Simulation summary

In-Ga-O in the amorphous phase (In:Ga at. ratio 2:1), In atom (bonded to 6 O; 3.66 Å from the defect) at an O vacancy holding one H (charge +1; as H on metal; the missing O was bonded to 2 In and 1 Ga; nearest metals Ga at 1.9 Å, In at 2.1 Å, In at 2.7 Å, In at 3.3 Å and In at 3.5 Å) by LAK on r2SCAN geometries (remark: such values missed their lab check, which had only other elements; a learned potential made the glass) => quadrupole coupling C_Q of ¹¹⁵In 237 MHz
amorphous InGaZnO_x (In/Ga/Zn molar ratio 4/1/1), In atom (bonded to 5 O and 1 H; to 6 O without the defect; 1.98 Å from the defect) at interstitial H (charge -1; as H on metal; nearest metals Ga at 1.6 Å, In at 2.0 Å, In at 3.1 Å, In at 3.3 Å and In at 3.4 Å) by LAK on r2SCAN geometries (remark: such values missed their lab check, which had only other elements; a learned potential made the glass; usually not the lowest form at this charge; includes a lasting rearrangement of the glass) => quadrupole coupling C_Q of ¹¹⁵In 203 MHz
amorphous InGaZnO_x (In/Ga/Zn molar ratio 5/1/6), In atom (bonded to 5 O at 2.10 to 2.29 Å), defect-free, quenched sample 6 by r2SCAN with semicore states (remark: such values missed their lab check, which had only other elements; a learned potential made the glass) => quadrupole coupling C_Q of ¹¹⁵In -258 MHz
amorphous In-Ga-Zn oxide (In:Ga:Zn = 2:3:1), In atom (bonded to 6 O; 3.98 Å from the defect) at an O vacancy (charge +2; the missing O was bonded to 2 In, 1 Ga and 1 Zn; nearest metals In at 2.0 Å, Zn at 2.0 Å, In at 2.4 Å, Ga at 2.6 Å and Ga at 3.6 Å) by HSE06 on r2SCAN geometries (remark: such values missed their lab check, which had only other elements; a learned potential made the glass) => quadrupole coupling C_Q of ¹¹⁵In -166 MHz
amorphous InGaZnO4 (cooled at 3 K/ps), In atom (bonded to 6 O; to 5 O without the defect; 2.50 Å from the defect) at interstitial H (charge -1; as a hydroxyl; nearest metals Zn at 2.5 Å, In at 2.5 Å, Zn at 2.5 Å, In at 2.6 Å and Zn at 2.6 Å) by r2SCAN meta-GGA (remark: such values missed their lab check, which had only other elements; a learned potential made the glass; it may ionize in a larger cell; metals trap two of the electrons, and in HSE06 such forms are almost never as stable as charge +1; includes a lasting rearrangement of the glass) => quadrupole coupling C_Q of ¹¹⁵In -188 MHz, field-gradient asymmetry η 0.83
In-Zn-O in the amorphous phase (In:Zn at. ratio 2:1), In atom (bonded to 5 O at 2.07 to 2.28 Å), defect-free, quenched sample 6 by r2SCAN with semicore states (remark: such values missed their lab check, which had only other elements; a learned potential made the glass) => quadrupole coupling C_Q of ¹¹⁵In -245 MHz
amorphous InGaZnO_x (In/Ga/Zn molar ratio 3/1/1), In atom (neighbours O at 2.00, 2.03, 2.05 and 2.12 Å; nearest metal Ga at 3.13 Å; 2.39 Å from the defect) at an O vacancy (charge +2; the missing O was bonded to 3 In and 1 Zn; nearest metals Zn at 2.1 Å, In at 2.3 Å, In at 2.4 Å, In at 2.6 Å and Ga at 3.8 Å) by r2SCAN meta-GGA (remark: such values missed their lab check, which had only other elements; a learned potential made the glass) => quadrupole coupling C_Q of ¹¹⁵In 197 MHz, field-gradient asymmetry η 0.89
In-Ga-O in the amorphous phase (In:Ga at. ratio 1:1), In atom (bonded to 6 O; to 5 O without the defect; 2.61 Å from the defect) at interstitial H (charge -1; as a hydroxyl; nearest metals Ga at 2.6 Å, In at 2.6 Å, In at 2.6 Å, Ga at 3.1 Å and In at 3.2 Å) by r2SCAN meta-GGA (remark: such values missed their lab check, which had only other elements; a learned potential made the glass; it may ionize in a larger cell; metals trap two of the electrons, and in HSE06 such forms are almost never as stable as charge +1; includes a lasting rearrangement of the glass) => quadrupole coupling C_Q of ¹¹⁵In 188 MHz, field-gradient asymmetry η 0.53
amorphous In-Ga oxide (In:Ga = 1:2), In atom (with a share of the trapped electrons; neighbours O at 2.16, 2.23, 2.31, 2.31 and 2.51 Å; nearest metal Ga at 2.61 Å; 3.75 Å from the defect) at interstitial H (charge -1; as a hydroxyl; nearest metals Ga at 2.3 Å, In at 2.5 Å, In at 2.5 Å, In at 2.8 Å and Ga at 3.1 Å) by HSE06 on r2SCAN geometries (remark: such values missed their lab check, which had only other elements; a learned potential made the glass; metals trap two of the electrons, and in HSE06 such forms are almost never as stable as charge +1; includes a lasting rearrangement of the glass) => quadrupole coupling C_Q of ¹¹⁵In -276 MHz, field-gradient asymmetry η 0.81
amorphous InGaZnO_x (In/Ga/Zn molar ratio 5/1/3), In atom (bonded to 6 O at 2.15 to 2.28 Å), defect-free, quenched sample 5 by r2SCAN with semicore states (remark: such values missed their lab check, which had only other elements; a learned potential made the glass; the sign means little, as η is near 1) => quadrupole coupling C_Q of ¹¹⁵In -80 MHz
amorphous In-Zn oxide (In:Zn = 5:1), In atom (bonded to 5 O at 2.04 to 2.18 Å), defect-free, quenched sample 5 by LAK on r2SCAN geometries (remark: such values missed their lab check, which had only other elements; a learned potential made the glass) => quadrupole coupling C_Q of ¹¹⁵In 164 MHz
amorphous In-Ga-Zn oxide (In:Ga:Zn = 3:2:1), In atom (bonded to 6 O at 2.06 to 2.32 Å), defect-free, quenched sample 7 by r2SCAN with semicore states (remark: such values missed their lab check, which had only other elements; a learned potential made the glass) => quadrupole coupling C_Q of ¹¹⁵In 247 MHz
amorphous InGaZnO_x (In/Ga/Zn molar ratio 10/1/1), In atom (bonded to 5 O; to 6 O without the defect; 2.52 Å from the defect) at an O vacancy (charge +2; the missing O was bonded to 4 In; nearest metals In at 2.1 Å, In at 2.2 Å, In at 2.5 Å, In at 2.6 Å and Zn at 3.4 Å) by HSE06 on r2SCAN geometries (remark: such values missed their lab check, which had only other elements; a learned potential made the glass; the sign means little, as η is near 1) => quadrupole coupling C_Q of ¹¹⁵In -132 MHz
amorphous In-Zn oxide (In:Zn = 1:2), In atom (bonded to 6 O at 2.10 to 2.31 Å), defect-free, quenched sample 5 by LAK on r2SCAN geometries (remark: such values missed their lab check, which had only other elements; a learned potential made the glass) => quadrupole coupling C_Q of ¹¹⁵In -170 MHz
amorphous In-Ga oxide (In:Ga = 3:1), In atom (bonded to 6 O; 2.70 Å from the defect) at interstitial H (charge +1; as a hydroxyl; nearest metals Ga at 2.5 Å, In at 2.5 Å, Ga at 2.7 Å, In at 2.7 Å and Ga at 3.0 Å) by LAK on r2SCAN geometries (remark: such values missed their lab check, which had only other elements; a learned potential made the glass; includes a lasting rearrangement of the glass) => quadrupole coupling C_Q of ¹¹⁵In -204 MHz
amorphous In2O3, In atom (bonded to 6 O; 3.14 Å from the defect) at interstitial H (charge +1; as a hydroxyl; nearest metals In at 2.5 Å, In at 2.6 Å, In at 2.7 Å, In at 2.8 Å and In at 3.0 Å) by LAK on r2SCAN geometries (remark: such values missed their lab check, which had only other elements; a learned potential made the glass) => quadrupole coupling C_Q of ¹¹⁵In 189 MHz